- a-Si3N4 with 4.3 NH2/nm² and 4.3 NH/nm², bis(acetylacetonato)dioxomolybdenum adsorbed on a full inhibitor layer of acetylacetone (enol) (bound by Hacac + NH2* → C5H7O2* + NH3; 3.4 per nm²), less one molecule per cell,, 1.16 nm² cell: transition-state theory on optB88-vdW//r2SCAN+rVV10 (remark: not checked against measurements; crowded by its periodic images; one patch of a glass that a learned potential made; the slab has a lower form; with estimated vibrations) activation energy of non-dissociative desorption at 250 °C (Arrhenius) 1.24 eV, log10[k_des,mol (s⁻¹)] at 150 °C 3.8, log10[k_des,mol (s⁻¹)] at 250 °C 6.7, log10[k_des,mol (s⁻¹)] at 350 °C 8.6
- amorphous Al2O3 film surface with an areal OH density of 7.2/nm², bis(cyclopentadienyl)dihydridomolybdenum adsorbed on a full inhibitor layer of (dimethylamino)trimethylsilane (bound by SiMe3(NMe2) + H* → SiC3H9* + C2H7N; 2.7 per nm²), 1.11 nm² cell: transition-state theory on ωB97M-V//r2SCAN+rVV10 (remark: not checked against measurements; one patch of a glass that a learned potential made; the slab has a lower form; with estimated vibrations) activation energy of non-dissociative desorption at 250 °C (Arrhenius) 0.65 eV, log10[k_des,mol (s⁻¹)] at 150 °C 9.2, log10[k_des,mol (s⁻¹)] at 250 °C 10.8, log10[k_des,mol (s⁻¹)] at 350 °C 11.7
- amorphous SiO2 film surface with an areal OH density of 4.1/nm², RuO4 adsorbed on a full inhibitor layer of octylphosphonic acid (bound by OctPO3H2 + OH* → PC8H18O3* + H2O; 4.1 per nm²), 1.45 nm² cell: transition-state theory on r2SCAN+rVV10 (remark: not checked against measurements; one patch of a glass that a learned potential made; the slab has a lower form; with estimated vibrations) activation energy of non-dissociative desorption at 250 °C (Arrhenius) 0.48 eV, log₁₀ of the Arrhenius prefactor for desorption of the intact molecule, in s⁻¹, at 250 °C 15.4, log10[k_des,mol (s⁻¹)] at 150 °C 9.6, log10[k_des,mol (s⁻¹)] at 250 °C 10.7, log10[k_des,mol (s⁻¹)] at 350 °C 11.5
- bare Ru(0001), tetrakis(ethylmethylamido)hafnium adsorbed on a full inhibitor layer of pyridine (bound by pyridine → pyridine*; 2.5 per nm²), less one molecule per cell,, 1.57 nm² cell: transition-state theory on rev-vdW-DF2//r2SCAN+rVV10 (remark: not checked against measurements; with estimated vibrations) activation energy of non-dissociative desorption at 250 °C (Arrhenius) 0.99 eV, log10[k_des,mol (s⁻¹)] at 150 °C 8.6, log10[k_des,mol (s⁻¹)] at 250 °C 10.9, log10[k_des,mol (s⁻¹)] at 350 °C 12.4
- amorphous HfO2 with 6.7 OH per nm², tetrakis(dimethylamido)hafnium adsorbed on a full inhibitor layer of methanesulfonic acid (bound by MeSO3H + OH* → CH3SO3* + H2O; 4.2 per nm²), less one molecule per cell,, 1.19 nm² cell: transition-state theory on r2SCAN+rVV10 (remark: not checked against measurements; one patch of a glass that a learned potential made; the reference layer relaxed to a lower form; with estimated vibrations) activation energy of non-dissociative desorption at 250 °C (Arrhenius) 0.79 eV, log₁₀ of the Arrhenius prefactor for desorption of the intact molecule, in s⁻¹, at 250 °C 19.1, log10[k_des,mol (s⁻¹)] at 150 °C 9.7, log10[k_des,mol (s⁻¹)] at 250 °C 11.5, log10[k_des,mol (s⁻¹)] at 350 °C 12.7
- bare Mo(110), MoO2Cl2 adsorbed on a full inhibitor layer of butylphosphonic acid (bound by BuPO3H2 → PC4H10O3* + ½ H2; 5.9 per nm²), less one molecule per cell,, 1.54 nm² cell: transition-state theory on optB88-vdW//r2SCAN+rVV10 (remark: not checked against measurements; the adsorbed precursor has a lower state, perhaps behind a barrier; the adsorbed precursor is ionized, so this holds only at about one per cell; the reference layer relaxed to a lower form; with estimated vibrations) activation energy of non-dissociative desorption at 400 °C (Arrhenius) 1.04 eV, log10[k_des,mol (s⁻¹)] at 250 °C 6.4, log10[k_des,mol (s⁻¹)] at 400 °C 8.6, log10[k_des,mol (s⁻¹)] at 550 °C 10.0
- TiN (100), bare, tetrakis(dimethylamido)molybdenum adsorbed on a full inhibitor layer of aniline (bound by aniline → C6H6N* + ½ H2; 4.5 per nm²), less one molecule per cell,, 1.78 nm² cell: transition-state theory on optB88-vdW//r2SCAN+rVV10 (remark: not checked against measurements; with estimated vibrations) activation energy of non-dissociative desorption at 250 °C (Arrhenius) 0.96 eV, log10[k_des,mol (s⁻¹)] at 150 °C 7.2, log10[k_des,mol (s⁻¹)] at 250 °C 9.4, log10[k_des,mol (s⁻¹)] at 350 °C 10.9
- amorphous Si2N2O with 1.7 NH2, 3.4 OH and 3.4 NH per nm², tetrakis(ethylmethylamido)hafnium adsorbed, 1.18 nm² cell: transition-state theory on rev-vdW-DF2//r2SCAN+rVV10 (remark: not checked against measurements; crowded by its periodic images; one patch of a glass that a learned potential made; the slab has a lower form) activation energy of non-dissociative desorption at 250 °C (Arrhenius) 1.03 eV, log10[k_des,mol (s⁻¹)] at 150 °C 10.1, log10[k_des,mol (s⁻¹)] at 250 °C 12.4
- bare Cu(111), Hf(NO3)4 adsorbed on a full inhibitor layer of acetic acid (bound by AcOH → C2H3O2* + ½ H2; 6.7 per nm²), 1.48 nm² cell: transition-state theory on optB88-vdW//r2SCAN+rVV10 (remark: not checked against measurements; the adsorbed precursor has a lower state, perhaps behind a barrier; with estimated vibrations) activation energy of non-dissociative desorption at 250 °C (Arrhenius) 0.67 eV, log10[k_des,mol (s⁻¹)] at 150 °C 9.6, log10[k_des,mol (s⁻¹)] at 250 °C 11.2, log10[k_des,mol (s⁻¹)] at 350 °C 12.2
- Co(0001) (clean surface), MoCl5 adsorbed on a full inhibitor layer of (dimethylamino)trimethylsilane (bound by SiMe3(NMe2) → SiC5H14N* + ½ H2; 2.0 per nm²), 1.47 nm² cell: transition-state theory on optB88-vdW//r2SCAN+rVV10 (remark: not checked against measurements; the inhibitors move aside, over an unknown barrier; with estimated vibrations) activation energy of non-dissociative desorption at 400 °C (Arrhenius) 3.94 eV, log10[k_des,mol (s⁻¹)] at 250 °C -20.1, log10[k_des,mol (s⁻¹)] at 400 °C -11.6, log10[k_des,mol (s⁻¹)] at 550 °C -6.2
- bare W(110), Mo(C6H6)2 adsorbed on a full inhibitor layer of aniline (bound by aniline → C6H6N* + ½ H2; 2.0 per nm²), less one molecule per cell,, 1.48 nm² cell: transition-state theory on optB88-vdW//r2SCAN+rVV10 (remark: not checked against measurements; a structure isn't fully relaxed; with estimated vibrations) activation energy of non-dissociative desorption at 250 °C (Arrhenius) 3.48 eV, log10[k_des,mol (s⁻¹)] at 150 °C -23.9, log10[k_des,mol (s⁻¹)] at 250 °C -15.9, log10[k_des,mol (s⁻¹)] at 350 °C -10.6
- bare tetragonal W2N(001), of the β-Mo2N type, aniline adsorbed, 1.46 nm² cell: transition-state theory on r2SCAN+rVV10 (remark: not checked against measurements; the slab has a lower form) activation energy of non-dissociative desorption at 250 °C (Arrhenius) 3.53 eV, log₁₀ of the Arrhenius prefactor for desorption of the intact molecule, in s⁻¹, at 250 °C 19.1, log10[k_des,mol (s⁻¹)] at 150 °C -22.9, log10[k_des,mol (s⁻¹)] at 250 °C -14.8, log10[k_des,mol (s⁻¹)] at 350 °C -9.4, log10[k_des,mol (s⁻¹)] at 450 °C -5.5